DFT results

Within r2SCAN+rVV10, the Ga4GeO8(001)/PbS(100) interface is found to have a work of separation of 0.47 J/m², a shortest distance across of 2.82 Å and an interface dipole of 0.48 eV.
Within r2SCAN+rVV10 with HSE06 band edges, a Nb3Au(100)/WO3(001) Schottky contact (remark: this method failed a lab check: a barrier's change between two metals on one substrate) is found to have an electron barrier of -0.87 eV and a hole barrier of 2.53 eV.